DFT results

| Crystal | Space group | System | Method | Remark | Result |
|---|---|---|---|---|---|
| InAlSb2 | R3m | (11-20) face, 4.5 Å thick film | revTPSS | - | CBM depth below vacuum 3.75 eV |
| In2GaSbAs2 | P3m1 | neutral In-on-As antisite (site 3 of 4), 48-atom cell | HSE06 | doubtful: the moment doesn't fit the electron count, so bands are partly filled on this k-mesh | theoretical energy gap between occupied and unoccupied states 0.000 eV; net μ_spin per cell 1.5 μB; largest local spin magnetic moment μ_spin 0.128 μB |
| Sc8AlInN10 | P2/m | - | LAK | doubtful | electron effective mass m* 0.39 m0 |
| TiW6 | Fmmm | - | PBEsol | - | average volume per atom 15.7 Å3/atom |